crystal	symmetry	case	functional	result	experiment
ordered CdS$_{0.75}$Se$_{0.25}$	P3m1	-	DFT-PBEsol	calculated energy gap 0.7 eV	-
zinc sulfide ZnS	Cm	neutral S vacancy (site 5 of 5), 30-atom simulation cell	DFT-PBEsol	calculated max. energy gap near E$_F$ 2.046 eV; calculated ε(lowest unoccupied) − ε(highest occupied) 2.046 eV	undoped ZnS (sphalerite, F-43m): band gap = 3.6 eV